Calculated properties

Formula & Space group & Case & Theory & Remark & Result \\
\hline
CrMoN2 & P-3m1 & +1.2% biaxial strain in the (0001) plane & r2SCAN meta-GGA & doubtful & calculated E$_{gap}$ 0.00 eV \\
PtNi4 & R-3m & +2% biaxial strain in the (0001) plane, other dimensions held & PET-OMat-S (machine-learned potential) & - & ΔE vs. the undeformed cell 14.57 meV/atom; mean in-plane stress (negative in compression) 9.187 GPa \\
rutile-type MnF$_{2}$ & - & - & r²SCAN+rVV10 & - & magnetization M 0.00 μ_B/atom \\
tetragonal KLaTi$_{2}$O$_{6}$ & #123 & strained +3.6% in shear between [100] and [001] & WC & doubtful & hole conductivity effective mass (directional harmonic mean) 1.361 m0 \\
rhombohedral Ga$_{2}$TeS & #166 & - & PET-OMAD-S (machine-learned potential) & - & stiffness matrix element C44 18.21 GPa; ν$_{VRH}$ 0.363; polycrystalline P-wave velocity 3.782 km/s; S-wave velocity of the polycrystalline material 1.753 km/s; Debye temperature from elastic constants 213.2 K \\
cubic LaPbAlZrO$_{6}$ & #216 & - & DFT-LDA & - & m$_{e}$* 0.68 m0 \\
tetragonal ZrBrCl & #129 & - & SevenNet-l3i5 (machine-learned potential) & - & formation enthalpy -0.86 eV/atom \\
ThPd2Ge2 & I4/mmm & - & DFT-LDA & - & density of states within about 0.2 eV of the Fermi energy 0.450 states/eV per atom \\
ordered GeS0.2Se0.2Te0.6 & #8 & +1% uniaxial strain along [010] & DFT-LDA & - & m$_{e}$* 0.16 m0 \\
cubic Ba$_{2}$ZrTiO$_{6}$ & #225 & (001) in-plane biaxial strain of +0.5% & PET-OMat-S (machine-learned potential) & - & ΔE vs. the undeformed cell 0.656 meV/atom; mean in-plane stress (negative in compression) 1.493 GPa \\
cubic LaPb$_{3}$ & #221 & - & DFT-LDA & - & density of states within about 0.2 eV of the Fermi energy 0.665 states/eV per atom \\
ZrMoIr2Si2 & Pmc21 & at 2 GPa & GGA-PBE & - & volume per atom 15.2 Å^3/atom \\